Computed values

GeSi2 (space group I4_1/amd), uniaxial strain ε = +1% along [100] by GFN1-xTB (tight binding) => average volume per atom 22.9 Å3/atom
GaZnY2 (space group Immm) by DFT-LDA => N(E) within ~0.4 eV of E_F 0.662 states/eV per atom
ScK2CsP2O8 (space group P-3m1), uniaxial strain ε = +1.2% along [11-20] by r²SCAN (remark: without LO-TO splitting) => ω_max(Γ) 1160 cm⁻¹
polar orthorhombic zirconia, biaxial ε_∥ = -0.5%, (010) plane by DSH => theoretical band-gap energy 6.48 eV [lab value: unstrained ZrO2 (phase not stated): band gap 5.7 eV (approximate)]